First-principles data

Calculations on CH3 adsorbed on Al-terminated γ-TiAl(110) precovered with 17.5 Al per nm² (1.37 nm² cell) with rev-vdW-DF2 yield a smallest bond length between C of the adsorbate and Al of the surface of 2.00 angstrom and a C–H bond length in the adsorbate of 1.10 angstrom. Calculations on cyclo[CH2CH2CHCHCH] adsorbed on Al-terminated D0₂₃-ZrAl3(110) with rev-vdW-DF2 yield a smallest bond length between C of the adsorbate and Al of the surface of 2.11 angstrom and a longest C-C bond length in the adsorbate of 1.56 angstrom. Calculations on CH3CCHC(CH2)O on Al/Cu-terminated θ-CuAl2(101) with rev-vdW-DF2 yield a smallest bond length between C of the adsorbate and Al of the surface of 1.99 angstrom, a smallest bond length between O of the adsorbate and Al of the surface of 1.94 angstrom, a smallest bond length between C of the adsorbate and Cu of the surface of 2.18 angstrom, a longest C-C bond length in the adsorbate of 1.51 angstrom and a C–O bond length in the adsorbate of 1.36 angstrom. With rev-vdW-DF2, we obtain for CH3NC(CH2)NCH2 adsorbed on Al/Cu-terminated η2-CuAl(001) (axes b < c < a) a smallest bond length between C of the adsorbate and Al of the surface of 2.05 angstrom, a smallest bond length between N of the adsorbate and Al of the surface of 1.86 angstrom, a smallest bond length between C of the adsorbate and Cu of the surface of 2.16 angstrom, a longest C-N bond length in the adsorbate of 1.47 angstrom and an adsorbate C–C bond length of 1.44 angstrom.